non-crystalline HfO2 with 6.7 surface OH groups per square nanometer, reaction C8H18O3P* + H2O → OctPO3H2 + OH* at a full inhibitor layer of octylphosphonic acid (bound by OctPO3H2 + OH* → PC8H17O3* + H* + H2O; 5.0 per nm²), 1.19 nm² surface unit cell, gas-phase pressure of 10 Pa | transition-state theory on r2SCAN+rVV10 (remark: this method missed its lab check on layers' densities and losses; a higher saddle may lie on the way; an unconfirmed saddle; one patch of a glass that a learned potential made; other bonds change too; the loss may only thin the layer; the top comes before the co-reactant splits; with estimated vibrations) | log10 of the net rate per site in s⁻¹, ignoring competing reactions (150 °C): -9.1 | log10 of the net rate per site in s⁻¹, ignoring competing reactions (250 °C): -5.5 | log10 of the net rate per site in s⁻¹, ignoring competing reactions (350 °C): -3.1 | log10 of the net rate per site in s⁻¹, ignoring competing reactions (450 °C): -1.6
clean Mo(110) surface, MoCl5 adsorbed on a full inhibitor layer of (dimethylamino)dimethyl(3,3,3-trifluoropropyl)silane (bound by SiMe2(C2H4CF3)(NMe2) → SiC7H15NF3* + ½ H2; 2.0 per nm²), less one molecule per cell,, 1.54 nm² surface unit cell, gas-phase pressure of 10 Pa | transition-state theory on rev-vdW-DF2//r2SCAN+rVV10 (remark: not checked against measurements; its electronic state is in doubt; with estimated vibrations) | log10 of the equilibrium fractional coverage by the intact molecule, ignoring reactions (400 °C): 0.0